Computed values

rock salt magnesium oxide, titanium-vacancy pair (Ti<sub>Mg</sub>–v<sub>O</sub>), charge -1, spin 3/2, about C4v symmetry, nucleus: Mg with 5 O at 2.11 to 2.15 Å, 2.81 Å from the atom with the most spin, mean of 4 alike; DD-PBE0 on HSE06 geometries (remark: the isotropic part lacks core polarization); isotropic part of the ²⁵Mg hyperfine tensor -7.43 MHz; anisotropic ²⁵Mg hyperfine coupling constant b (A∥ = a + 2b) -0.66 MHz
α-Al2O3 (R-3c), F on O's site next to Mg on Al's site, charge -1, spin 1/2, about C1 symmetry, nucleus: Mg with 1 F at 1.94 Å and 5 O at 1.95 to 2.16 Å, part of the defect, 3.49 Å from the atom with the most spin; r2SCAN on HSE06 geometries (remark: this charge is never the stable one; the isotropic part lacks core polarization); isotropic part of the ²⁵Mg hyperfine tensor -10.1 MHz; anisotropic ²⁵Mg hyperfine coupling constant b (A∥ = a + 2b) -0.81 MHz
4H-SiC (P63mc), Mg on Si's site next to Si on C's site, 4H polytype, charge -1, spin 1/2, on the quasi-cubic site of C and the quasi-cubic site of Si, about C3v symmetry, nucleus: Mg with 4 C at 2.03 to 2.41 Å and 4 Si at 2.40 to 2.64 Å, part of the defect, 2.4 Å from the atom with the most spin; DD-PBE0 on HSE06 geometries (remark: the isotropic part lacks core polarization); isotropic part of the ²⁵Mg hyperfine tensor 2.63 MHz; anisotropic ²⁵Mg hyperfine coupling constant b (A∥ = a + 2b) -2.52 MHz